DFT results

* O₈W₂Zr in #15, element: H: the filling of voids (r²SCAN) hydrogen uptake in atoms per formula unit 1